Relaxed structures from a DFT study of P on Ge's site at the 90° Shockley partial in Ge (Fd-3m)

They can include metastable forms and reference structures, such as a clean host or a free molecule. Learned potentials proposed many of the starting structures, and made any amorphous part.

The defect in the dipole's cell (Ge575P, charge -1), relaxed in r2SCAN:
576
Lattice="19.6666 -19.7399 -0.006 21.9507 19.7399 -0.0039 0 0 16.0607" pbc="T T T"
Ge 17.186 -13.563 0.036
Ge 24.111 -13.551 0.038
Ge 19.496 -12.739 0.03
Ge 26.378 -12.675 0.031
Ge 12.453 -10.292 0.027
Ge 7.8 -6.951 0.05
Ge 10.131 -6.044 0.046
Ge 32.078 3.501 0.036
Ge 32.074 6.027 0.031
Ge 34.405 6.941 0.035
Ge 27.414 9.452 0
Ge 22.748 10.282 -0.005
Ge 29.755 10.284 0.027
Ge 15.839 12.703 0.025
Ge 22.713 12.743 0.032
Ge 18.108 13.569 0.032
Ge 25.025 13.565 0.043
Ge 21.94 -16.853 0.088
Ge 17.286 -16.024 0.072
Ge 10.12 -3.52 0.069
Ge 33.132 -2.994 0.064
Ge 5.278 -2.87 0.107
Ge 39.646 -0.411 0.15
Ge 36.931 2.871 0.076
Ge 9.039 3.031 0.116
Ge 4.543 3.734 0.095
Ge 18.007 16.019 0.077
Ge 24.921 16.027 0.083
Ge 20.278 16.866 0.083
Ge 2.593 0.424 0.182
Ge 37.296 0.411 0.189
Ge 32.62 -0.592 0.296
Ge 4.945 -0.408 0.257
Ge 9.489 0.653 0.544
Ge 11.861 0.67 1.496
Ge 30.35 -0.603 1.605
Ge 16.44 -0.413 1.775
Ge 18.798 0.413 1.847
Ge 25.699 0.426 1.836
Ge 29.775 -10.217 1.947
Ge 27.511 -6.19 1.942
Ge 27.59 -3.759 1.883
Ge 20.768 -3.703 1.917
Ge 13.728 -3.63 1.901
Ge 29.904 -3.008 1.854
Ge 16.13 -2.863 1.9
Ge 23.098 -2.858 1.915
Ge 23.356 -0.404 1.872
Ge 19.096 2.866 1.901
Ge 26.062 2.872 1.917
Ge 12.306 3.052 1.867
Ge 28.465 3.642 1.924
Ge 21.429 3.707 1.916
Ge 14.618 3.76 1.884
Ge 14.677 6.201 1.926
Ge 16.979 6.999 1.948
Ge 10.121 7.107 1.942
Ge 12.425 10.259 1.937
Ge 20.662 -13.564 2.044
Ge 15.99 -12.753 2.037
Ge 22.954 -12.733 2.039
Ge 15.967 -10.279 2.005
Ge 22.913 -10.279 1.997
Ge 18.296 -9.458 1.995
Ge 11.288 -9.428 2.036
Ge 25.203 -9.436 1.989
Ge 32.09 -7.058 1.951
Ge 18.329 -6.992 1.957
Ge 25.214 -6.994 1.953
Ge 11.303 -6.917 2.041
Ge 20.658 -6.164 1.952
Ge 34.364 -6.231 2.03
Ge 13.661 -6.116 1.958
Ge 28.54 6.123 1.974
Ge 21.543 6.169 1.952
Ge 7.851 6.262 2.05
Ge 30.906 6.908 2.031
Ge 23.874 6.995 1.963
Ge 17.002 9.444 1.985
Ge 30.92 9.42 2.034
Ge 23.909 9.46 1.999
Ge 19.294 10.285 1.996
Ge 26.239 10.277 2.012
Ge 19.254 12.74 2.035
Ge 26.214 12.75 2.046
Ge 21.548 13.57 2.044
Ge 18.48 -16.852 2.087
Ge 20.77 -16.021 2.087
Ge 13.666 -13.602 2.051
Ge 6.589 -6.148 2.063
Ge 34.268 -3.804 2.076
Ge 6.51 -3.673 2.101
Ge 36.505 -2.877 2.067
Ge 8.828 -2.769 2.116
Ge 33.369 2.743 2.067
Ge 5.69 2.898 2.113
Ge 35.685 3.661 2.07
Ge 7.91 3.829 2.111
Ge 21.439 16.026 2.085
Ge 23.731 16.856 2.098
Ge 1.48 -0.417 2.181
Ge 36.144 -0.426 2.196
Ge 40.75 0.425 2.158
Ge 33.735 0.276 2.304
Ge 6.056 0.445 2.288
Ge 8.434 -0.324 2.48
Ge 12.927 -0.31 3.58
Ge 29.198 0.303 3.653
Ge 26.821 -0.411 3.818
Ge 15.323 0.427 3.758
Ge 28.625 -7.025 3.947
Ge 30.937 -6.317 3.949
Ge 30.957 -3.921 3.895
Ge 17.278 -3.699 3.916
Ge 24.227 -3.691 3.916
Ge 19.637 -2.875 3.921
Ge 26.548 -2.861 3.897
Ge 12.559 -2.761 3.9
Ge 19.908 -0.419 3.868
Ge 22.253 0.428 3.885
Ge 29.629 2.752 3.914
Ge 15.667 2.875 3.884
Ge 22.558 2.881 3.924
Ge 17.986 3.697 3.911
Ge 24.919 3.707 3.93
Ge 11.257 3.938 3.9
Ge 11.261 6.341 3.938
Ge 13.573 7.052 3.933
Ge 17.183 -13.564 4.05
Ge 19.494 -12.74 4.045
Ge 26.371 -12.688 4.047
Ge 12.452 -10.292 4.042
Ge 19.46 -10.278 4.007
Ge 26.336 -10.255 4.001
Ge 14.791 -9.454 4.008
Ge 21.771 -9.448 4
Ge 28.625 -9.442 3.958
Ge 14.821 -6.968 3.97
Ge 21.8 -6.988 3.964
Ge 17.174 -6.166 3.959
Ge 24.108 -6.148 3.958
Ge 32.074 6.027 4.047
Ge 18.091 6.156 3.951
Ge 25.027 6.173 3.969
Ge 34.404 6.941 4.05
Ge 20.403 6.993 3.964
Ge 27.381 6.972 3.984
Ge 13.574 9.475 3.952
Ge 20.435 9.454 4
Ge 27.414 9.455 4.019
Ge 15.869 10.272 3.994
Ge 22.747 10.281 4.011
Ge 29.755 10.284 4.042
Ge 15.837 12.706 4.04
Ge 22.713 12.743 4.047
Ge 18.104 13.573 4.045
Ge 21.939 -16.856 4.102
Ge 17.282 -16.025 4.085
Ge 24.105 -13.558 4.053
Ge 7.8 -6.951 4.065
Ge 10.131 -6.044 4.061
Ge 10.12 -3.521 4.085
Ge 33.168 -2.994 4.105
Ge 5.278 -2.871 4.121
Ge 36.925 2.87 4.089
Ge 9.039 3.032 4.131
Ge 32.084 3.499 4.052
Ge 4.54 3.729 4.11
Ge 25.026 13.564 4.058
Ge 17.985 16.024 4.08
Ge 24.923 16.026 4.097
Ge 20.262 16.864 4.091
Ge 39.621 -0.413 4.161
Ge 2.597 0.423 4.193
Ge 37.259 0.408 4.197
Ge 4.948 -0.409 4.269
Ge 32.678 -0.61 4.436
Ge 9.489 0.654 4.559
Ge 11.86 0.672 5.511
Ge 30.343 -0.633 5.57
Ge 16.439 -0.411 5.795
Ge 25.731 0.421 5.85
Ge 27.524 -6.178 5.95
Ge 20.78 -3.701 5.929
Ge 27.592 -3.74 5.917
Ge 13.729 -3.63 5.918
Ge 29.899 -3.018 5.885
Ge 16.131 -2.862 5.918
Ge 23.115 -2.859 5.924
Ge 23.378 -0.405 5.886
Ge 18.796 0.414 5.868
Ge 19.095 2.866 5.918
Ge 26.07 2.869 5.931
Ge 12.305 3.053 5.882
Ge 28.477 3.626 5.935
Ge 21.429 3.708 5.935
Ge 14.616 3.764 5.898
Ge 14.675 6.206 5.939
Ge 15.97 -10.275 6.02
Ge 22.916 -10.276 6.013
Ge 29.775 -10.22 5.962
Ge 18.299 -9.455 6.01
Ge 25.206 -9.432 6.004
Ge 32.087 -7.081 5.963
Ge 18.332 -6.99 5.972
Ge 25.226 -6.988 5.968
Ge 20.661 -6.163 5.967
Ge 34.358 -6.235 6.044
Ge 13.661 -6.116 5.973
Ge 28.544 6.113 5.984
Ge 21.542 6.17 5.97
Ge 30.906 6.909 6.046
Ge 16.978 7.001 5.961
Ge 23.873 6.995 5.981
Ge 10.12 7.106 5.958
Ge 16.999 9.446 5.997
Ge 30.92 9.421 6.049
Ge 23.908 9.46 6.016
Ge 12.431 10.246 5.966
Ge 19.291 10.287 6.009
Ge 26.239 10.276 6.03
Ge 19.253 12.742 6.047
Ge 18.48 -16.85 6.099
Ge 20.77 -16.02 6.1
Ge 13.67 -13.592 6.066
Ge 20.663 -13.563 6.058
Ge 15.994 -12.748 6.053
Ge 22.955 -12.731 6.053
Ge 11.288 -9.428 6.051
Ge 11.302 -6.916 6.056
Ge 6.588 -6.149 6.078
Ge 34.299 -3.805 6.097
Ge 6.508 -3.673 6.116
Ge 36.525 -2.882 6.101
Ge 8.826 -2.769 6.131
Ge 33.379 2.766 6.097
Ge 5.689 2.896 6.128
Ge 35.697 3.673 6.088
Ge 7.909 3.828 6.127
Ge 7.85 6.259 6.066
Ge 26.214 12.75 6.062
Ge 21.547 13.571 6.057
Ge 21.434 16.027 6.093
Ge 23.728 16.856 6.107
Ge 1.48 -0.418 6.187
Ge 36.165 -0.429 6.237
Ge 40.752 0.427 6.159
Ge 6.057 0.444 6.302
Ge 33.775 0.318 6.397
Ge 8.434 -0.324 6.494
Ge 12.923 -0.309 7.595
Ge 29.294 0.302 7.685
Ge 26.886 -0.409 7.823
Ge 15.318 0.431 7.773
Ge 30.957 -3.899 7.927
Ge 17.286 -3.698 7.931
Ge 24.227 -3.685 7.939
Ge 19.649 -2.874 7.936
Ge 26.544 -2.854 7.921
Ge 12.556 -2.761 7.915
Ge 19.92 -0.418 7.882
Ge 22.271 0.425 7.899
Ge 29.648 2.76 7.935
Ge 15.664 2.88 7.9
Ge 22.565 2.879 7.939
Ge 17.984 3.7 7.926
Ge 24.927 3.701 7.946
Ge 11.256 3.937 7.916
Ge 19.464 -10.274 8.023
Ge 26.34 -10.251 8.015
Ge 14.794 -9.451 8.024
Ge 21.774 -9.445 8.015
Ge 28.628 -9.435 7.971
Ge 14.824 -6.966 7.986
Ge 21.806 -6.984 7.979
Ge 28.632 -7.016 7.959
Ge 30.944 -6.301 7.956
Ge 17.177 -6.165 7.974
Ge 24.115 -6.143 7.972
Ge 18.089 6.159 7.966
Ge 25.03 6.168 7.984
Ge 11.261 6.339 7.954
Ge 13.575 7.044 7.955
Ge 20.4 6.996 7.979
Ge 27.387 6.959 8
Ge 27.416 9.446 8.033
Ge 13.578 9.463 7.975
Ge 20.433 9.456 8.014
Ge 15.87 10.269 8.009
Ge 22.745 10.283 8.026
Ge 15.838 12.702 8.05
Ge 21.938 -16.856 8.116
Ge 17.291 -16.02 8.1
Ge 17.188 -13.559 8.065
Ge 24.106 -13.557 8.067
Ge 19.499 -12.736 8.06
Ge 26.372 -12.685 8.061
Ge 12.455 -10.287 8.058
Ge 7.799 -6.951 8.08
Ge 10.13 -6.044 8.076
Ge 10.119 -3.521 8.1
Ge 33.184 -3.002 8.118
Ge 5.274 -2.871 8.135
Ge 36.936 2.877 8.105
Ge 9.039 3.031 8.146
Ge 32.093 3.52 8.076
Ge 4.54 3.73 8.124
Ge 32.078 6.04 8.065
Ge 34.41 6.948 8.067
Ge 29.755 10.283 8.057
Ge 22.711 12.745 8.061
Ge 18.107 13.569 8.06
Ge 25.024 13.566 8.073
Ge 18.011 16.02 8.104
Ge 24.917 16.026 8.111
Ge 20.28 16.864 8.111
Ge 39.652 -0.411 8.171
Ge 2.596 0.423 8.203
Ge 37.306 0.42 8.21
Ge 4.947 -0.409 8.281
Ge 32.745 -0.617 8.508
Ge 9.487 0.653 8.575
Ge 11.858 0.671 9.527
Ge 30.41 -0.621 9.644
Ge 16.438 -0.411 9.805
Ge 20.786 -3.698 9.95
Ge 27.607 -3.728 9.937
Ge 13.728 -3.629 9.93
Ge 29.917 -3.003 9.928
Ge 16.13 -2.862 9.929
Ge 23.123 -2.856 9.949
Ge 23.409 -0.404 9.897
Ge 18.796 0.415 9.877
Ge 25.777 0.413 9.863
Ge 19.096 2.867 9.93
Ge 26.081 2.864 9.947
Ge 12.305 3.053 9.899
Ge 21.43 3.708 9.946
Ge 14.616 3.765 9.918
Ge 15.974 -10.271 10.036
Ge 22.919 -10.273 10.027
Ge 29.776 -10.217 9.975
Ge 18.302 -9.452 10.026
Ge 25.209 -9.427 10.018
Ge 32.087 -7.074 9.971
Ge 18.336 -6.987 9.987
Ge 25.232 -6.982 9.983
Ge 20.665 -6.16 9.982
Ge 27.531 -6.168 9.962
Ge 13.661 -6.115 9.988
Ge 28.49 3.612 9.962
Ge 28.55 6.103 10.005
Ge 14.674 6.207 9.962
Ge 21.542 6.17 9.982
Ge 16.977 7.001 9.979
Ge 23.873 6.995 9.994
Ge 10.12 7.108 9.973
Ge 16.999 9.445 10.014
Ge 23.908 9.46 10.029
Ge 12.43 10.251 9.981
Ge 19.291 10.286 10.026
Ge 26.239 10.276 10.042
Ge 18.484 -16.848 10.115
Ge 20.773 -16.017 10.116
Ge 13.677 -13.585 10.082
Ge 20.666 -13.56 10.074
Ge 16.001 -12.743 10.068
Ge 22.958 -12.729 10.068
Ge 11.288 -9.427 10.067
Ge 11.302 -6.916 10.071
Ge 34.363 -6.241 10.056
Ge 6.588 -6.148 10.093
Ge 34.311 -3.816 10.105
Ge 6.507 -3.672 10.13
Ge 36.536 -2.885 10.114
Ge 8.825 -2.769 10.145
Ge 33.394 2.776 10.113
Ge 5.688 2.897 10.143
Ge 35.707 3.682 10.104
Ge 7.909 3.828 10.142
Ge 7.85 6.26 10.081
Ge 30.908 6.912 10.065
Ge 30.92 9.422 10.065
Ge 19.254 12.741 10.063
Ge 26.213 12.75 10.075
Ge 21.548 13.57 10.074
Ge 21.437 16.026 10.117
Ge 23.73 16.856 10.128
Ge 1.49 -0.417 10.202
Ge 36.222 -0.427 10.236
Ge 40.769 0.43 10.174
Ge 6.052 0.444 10.317
Ge 33.867 0.346 10.422
Ge 8.431 -0.324 10.51
Ge 12.924 -0.31 11.61
Ge 29.336 0.259 11.783
Ge 15.32 0.428 11.787
Ge 17.281 -3.697 11.943
Ge 19.64 -2.873 11.947
Ge 12.557 -2.761 11.929
Ge 26.567 -2.848 11.948
Ge 19.92 -0.418 11.888
Ge 26.908 -0.404 11.862
Ge 22.271 0.425 11.9
Ge 15.666 2.875 11.914
Ge 22.564 2.88 11.95
Ge 17.985 3.698 11.941
Ge 11.256 3.938 11.931
Ge 19.466 -10.273 12.038
Ge 26.341 -10.249 12.03
Ge 14.794 -9.45 12.039
Ge 21.776 -9.443 12.03
Ge 28.629 -9.432 11.984
Ge 14.823 -6.966 12
Ge 21.807 -6.983 11.994
Ge 28.632 -7.012 11.972
Ge 30.944 -6.293 11.966
Ge 17.176 -6.164 11.988
Ge 24.117 -6.141 11.985
Ge 30.981 -3.892 11.965
Ge 24.243 -3.683 11.964
Ge 29.654 2.737 11.969
Ge 24.927 3.702 11.956
Ge 18.09 6.158 11.981
Ge 25.03 6.169 11.996
Ge 11.261 6.341 11.969
Ge 20.402 6.995 11.993
Ge 27.386 6.965 12.011
Ge 13.572 7.055 11.975
Ge 13.573 9.479 11.997
Ge 20.435 9.455 12.029
Ge 27.415 9.451 12.045
Ge 15.871 10.268 12.027
Ge 22.747 10.282 12.041
Ge 21.938 -16.855 12.133
Ge 17.292 -16.019 12.116
Ge 17.191 -13.558 12.081
Ge 24.107 -13.556 12.083
Ge 19.501 -12.735 12.076
Ge 26.373 -12.684 12.076
Ge 12.455 -10.288 12.073
Ge 7.799 -6.95 12.095
Ge 10.13 -6.044 12.091
Ge 10.118 -3.52 12.114
Ge 33.207 -2.982 12.117
Ge 36.939 2.877 12.122
Ge 32.093 3.514 12.091
Ge 4.54 3.73 12.14
Ge 32.081 6.036 12.08
Ge 34.411 6.947 12.083
Ge 29.754 10.285 12.073
Ge 15.841 12.7 12.063
Ge 22.712 12.744 12.077
Ge 18.108 13.569 12.077
Ge 25.025 13.565 12.088
Ge 17.996 16.019 12.13
Ge 24.922 16.027 12.128
Ge 20.272 16.863 12.133
Ge 5.277 -2.87 12.152
Ge 39.67 -0.411 12.184
Ge 2.595 0.424 12.223
Ge 37.334 0.421 12.221
Ge 9.038 3.033 12.162
Ge 4.946 -0.408 12.3
Ge 32.761 -0.593 12.45
Ge 9.486 0.654 12.59
Ge 11.858 0.67 13.542
Ge 30.478 -0.596 13.8
Ge 16.441 -0.412 13.819
Ge 13.728 -3.63 13.946
Ge 16.13 -2.863 13.944
Ge 23.382 -0.403 13.908
Ge 18.799 0.414 13.888
Ge 25.739 0.417 13.867
Ge 19.097 2.866 13.945
Ge 12.305 3.052 13.913
Ge 14.617 3.76 13.929
Ge 22.918 -10.275 14.043
Ge 29.775 -10.215 13.989
Ge 18.3 -9.454 14.04
Ge 25.208 -9.429 14.033
Ge 18.332 -6.988 14.001
Ge 25.222 -6.986 13.999
Ge 32.087 -7.047 13.984
Ge 20.661 -6.161 13.996
Ge 27.521 -6.175 13.974
Ge 13.661 -6.116 14.003
Ge 20.774 -3.7 13.959
Ge 27.606 -3.74 13.978
Ge 29.924 -2.994 13.97
Ge 23.105 -2.856 13.956
Ge 26.073 2.866 13.96
Ge 28.477 3.631 13.967
Ge 21.43 3.707 13.96
Ge 28.545 6.115 14.015
Ge 14.677 6.201 13.971
Ge 21.543 6.169 13.997
Ge 16.979 7 13.994
Ge 23.874 6.994 14.008
Ge 10.121 7.109 13.989
Ge 17.002 9.445 14.03
Ge 23.909 9.46 14.044
Ge 12.423 10.267 14.01
Ge 19.294 10.285 14.041
Ge 18.483 -16.85 14.133
Ge 20.772 -16.018 14.133
Ge 13.677 -13.59 14.098
Ge 20.665 -13.562 14.09
Ge 15.999 -12.745 14.083
Ge 22.957 -12.73 14.084
Ge 15.972 -10.273 14.05
Ge 11.288 -9.428 14.082
Ge 11.303 -6.916 14.087
Ge 34.37 -6.243 14.073
Ge 6.588 -6.148 14.109
Ge 34.282 -3.822 14.118
Ge 6.508 -3.672 14.147
Ge 36.515 -2.885 14.144
Ge 33.394 2.763 14.121
Ge 35.703 3.677 14.119
Ge 7.851 6.263 14.096
Ge 30.907 6.911 14.077
Ge 30.921 9.422 14.08
Ge 26.239 10.276 14.057
Ge 19.255 12.74 14.079
Ge 26.213 12.75 14.091
Ge 21.549 13.57 14.09
Ge 21.442 16.026 14.131
Ge 23.733 16.857 14.143
Ge 8.826 -2.769 14.161
Ge 1.486 -0.417 14.224
Ge 36.233 -0.426 14.234
Ge 40.761 0.428 14.2
Ge 5.689 2.898 14.159
Ge 7.91 3.83 14.157
Ge 6.053 0.445 14.334
Ge 33.885 0.331 14.39
Ge 8.431 -0.324 14.526
Ge 12.926 -0.31 15.625
Ge 29.178 0.319 15.75
Ge 15.322 0.427 15.801
Ge 12.558 -2.761 15.945
Ge 19.913 -0.419 15.905
Ge 26.812 -0.406 15.883
Ge 22.26 0.426 15.917
Ge 15.667 2.875 15.929
Ge 11.257 3.937 15.945
Ge 26.348 -10.237 16.046
Ge 21.77 -9.448 16.045
Ge 28.645 -9.42 16.001
Ge 14.822 -6.968 16.016
Ge 21.798 -6.989 16.009
Ge 28.621 -6.992 15.99
Ge 30.942 -6.26 15.993
Ge 17.175 -6.166 16.004
Ge 24.106 -6.148 16.002
P 30.948 -3.899 15.97
Ge 17.279 -3.699 15.959
Ge 24.206 -3.691 15.97
Ge 19.639 -2.875 15.963
Ge 26.515 -2.855 15.957
Ge 29.618 2.763 15.977
Ge 22.56 2.88 15.966
Ge 17.986 3.697 15.956
Ge 24.921 3.704 15.97
Ge 18.092 6.156 15.996
Ge 25.029 6.17 16.012
Ge 11.262 6.339 15.984
Ge 13.575 7.043 15.983
Ge 20.403 6.994 16.009
Ge 27.384 6.969 16.026
Ge 13.58 9.464 16.003
Ge 20.436 9.454 16.045
Ge 15.873 10.269 16.043
Ge 19.46 -10.277 16.053
Ge 14.791 -9.454 16.054
